TaTi (#129), superlattice period 2 + 2
functional: PBEsol
DOS near E$_F$ (about ±0.4 eV): 1.685 states/eV per atom